Compound & Symmetry & Case & Functional & Remark & Result \\
\hline
Co$_{2}$NiSi$_{5}$Ta (11-20) surface & P3m1, trigonal & 7.6 Å thick layer & TASK & - & vacuum work function 4.53 eV \\
MgAgP & F-43m & - & DFT (PBEsol) & - & G$_{Hill}$ 34.78 GPa; polycrystalline Young's modulus (Hill) 90.92 GPa; elastic stiffness c11 118.4 GPa; elastic stiffness c12 58.60 GPa; elastic stiffness c44 38.47 GPa; Poisson's ratio (Voigt–Reuss–Hill average) 0.307 \\
NbS$_{4}$Te$_{2}$W$_{2}$ & Cm, monoclinic & - & rVV10 & - & computed band-gap energy 0.00 eV \\
As$_{4}$Ga$_{2}$MgSn & I-42m, tetragonal & - & DFT (PBEsol) & - & formation energy from the elements -0.27 eV atom⁻¹ \\
Ag$_{4}$PdZn$_{5}$ (101) surface & P4/mmm, tetragonal & 9.1 Å thick layer & HSE12s & - & mean density of states in a window of roughly ±0.2 eV centred on E$_{F}$ 0.274 states/eV per atom \\
MnFe2Co3 & Cmmm & - & DFT (PBEsol) & - & unit-cell edge length a 2.752 Å; unit-cell edge length b 3.995 Å; unit cell dimension c 11.89 Å; mass density 8.727 g/cm³; mean distance to the closest neighbouring atom 2.411 Å; minimum interatomic distance 2.409 Å \\
TiMoSi & Pnma & - & MS-B86bl & - & mean density of states in a window of roughly ±0.4 eV centred on E$_{F}$ 0.488 states/eV per atom \\
Hf$_{10}$Pd$_{5}$Pt & P4/mmm, tetragonal & middle dopant pair & SevenNet-0 (machine-learned potential) & - & binding energy E$_{b}$ of the defect pair (negative for attraction) -0.008 eV \\
GaTiZnZr (100) surface & I-4m2, tetragonal & 4.1 Å thick layer & PET-MAD-S 1.6 (machine-learned potential) & - & surface energy per unit area 1.70 J m-2 \\
Ag$_{4}$Ge$_{2}$Hg$_{2}$SSe$_{4}$Te$_{3}$ & P1, triclinic & - & PET-OMat-S+D3(BJ) (machine-learned potential) & - & formation energy from the elements -0.11 eV atom⁻¹ \\
ClSbSe & P3m1, trigonal & 2D slab, number of layers: 4 & DFT-LDA & doubtful & EA 4.56 eV \\
Ge$_{6}$SiSn & I-4, tetragonal & - & HSE06 hybrid DFT & - & computed band-gap energy 0.69 eV \\